DFT results

LAK on r²SCAN geometries gives cubic ZnS (F-43m) with Br at 3.12% of the S positions and a dopant density of 8.0 × 10²⁰ /cm³ (periodically repeated neutral dopants, lattice constants fixed at the undoped r2SCAN values, no SOC) (remark: the same calculation in HSE06 missed its lab check; the sampled k-points may miss some valleys) an optical effective mass of electrons m*_opt of 0.468 mₑ and an intraband plasma frequency of 1.53 eV.
r2SCAN meta-GGA gives an O atom (bonded to 2 Ga and 1 Zn; 3.19 Å from the defect) at an O vacancy (charge +2; the missing O was bonded to 3 Ga; nearest metals Ga at 1.9 Å, Ga at 1.9 Å, Ga at 2.1 Å, Ga at 3.2 Å and Zn at 3.5 Å) in amorphous Ga-Zn-O with Ga:Zn = 2:1 (remark: such values missed their lab check; a learned potential made the glass; includes a lasting rearrangement of the glass) a NQCC C_Q for ¹⁷O of 4.31 MHz and an EFG asymmetry parameter η of 0.34.
PBEsol on HSE06 geometries predicts that Ca on Y's site next to Zr on Y's site in cubic Y2O3 in Ia-3 (charge -1, spin 1/2, on the Y site with 6 O at a mean 2.28 Å and the Y site with 6 O at a mean 2.28 Å, about C1 symmetry, nucleus: Y with 6 O at 2.24 to 2.37 Å, 3.81 Å from the atom with the most spin) has a Voronoi atomic spin population ρ of 0.107 electrons.
RPBE//r²SCAN+rVV10 predicts that the etch step (*O)SiF3 + HF(g) + H2O(g) → *OH + H2O(g) + SiF4(g) (HF breaking the last Si-O back bond, with H2O as the proton's relay; once the site has reacted with 2 HF) on α-cristobalite SiO2(101) with 4.9 × 10¹⁴ NH2 cm⁻² (1.63 nm² slab model) (remark: r2SCAN+rVV10 missed its lab check on barriers; a higher saddle may lie on the way; a lower path may exist; a proton is already shared or passed in the adsorbed state; the saddle covers only a later part of the step; the surface is metastable, as it has a lower form) has an intrinsic activation barrier (referenced to the adsorbed reactants) of 1.41 eV.
HSE06 hybrid DFT predicts that amorphous indium gallium oxide (3:1 In:Ga) with one O replaced by Cl (at an O site with original Ga–O bonds of 1.89 and 1.98 Å and In–O bonds of 2.15 and 2.45 Å, E_F at the CBM, referenced to ½Cl2 and ½O2) (remark: a learned potential made the glass; not checked against measurements; one site in one model; includes a lasting rearrangement of the glass) has an E_f (q = +1) of 1.86 eV.
PBEsol on r²SCAN geometries gives a Mn substitutional (Mn_Hf) in Hf in P6_3/mmc (remark: not checked against measurements) an E_sol(Mn) vs. bulk Mn of 0.86 eV.
ωB97X-D3(BJ) gives the transition state of the gas-phase addition W((CH3)3CN)2(N(CH3)2)2 + HCl → W((CH3)3CNH)((CH3)3CN)(N(CH3)2)2Cl (reaction path with 2S+1 = 1) a magnitude of the imaginary wavenumber of 729 cm-1 and a Hirshfeld charge of the first reactant fragment of 0.23 e.
RPBE gives diffusion of the interstitial O along the coincidence interface of Si-terminated NiSi2(111) with Ti-terminated TiN(111) (7:12 coincidence cell, rotation angle 10.9°, TiN strained by -2.8% and -2.8%) (remark: the same calculation in r2SCAN missed its lab check; an idealized interface) a segregation energy referenced to the identical defect in bulk NiSi2 (negative values favor segregation) of -1.77 eV.